Simulation summary

In experiments on CoO (Fm-3m), the ordered moment is 3.8 μB (for Co, bulk). Calculations on cobalt(II) oxide (P42/mmc) with GGA-PBE yield a density of states within about 0.2 eV of the Fermi level of 1.079 states/eV per atom, a mean Fermi velocity of 1.659 10⁵ m/s, a spin polarisation near the Fermi level of -63.36 % and a largest spin moment on one atom of 0.347 μB.
Experiment gives Al3Ni (Pnma) a Young's modulus of 143 GPa. With GGA-PBE, we obtain for Al3Ni (Pm-3m) a density of states within about 0.2 eV of the Fermi level of 0.488 states/eV per atom, a mean Fermi velocity of 6.923 10⁵ m/s, a shear modulus (Hill average) of 35.94 GPa, a Young's modulus (Hill average) of 97.38 GPa, an elastic constant C11 of 187.7 GPa and an elastic constant C12 of 73.83 GPa.
Calculations on silicon carbide (P63/mmc) with GGA-PBE yield a density of states within about 0.2 eV of the Fermi level of 0.110 states/eV per atom.
With LDA, we obtain for In2NAs (R3m) (+2% uniaxial strain along [0001], other dimensions held) a density of states within about 0.2 eV of the Fermi level of 0.161 states/eV per atom.